Calculated properties

Task: estimate the HSE result for MnCoPd2Ge8 (I4mm) (remark: not the ground state).
Answer: calculated E_g 0.00 eV

Q: What does BLYP give for Ti₂FePdSb₂ (titanium iron palladium antimonide) (No. 122) (at a pressure of 2.5 GPa)?
A: The calculated E_g is 0.74 eV.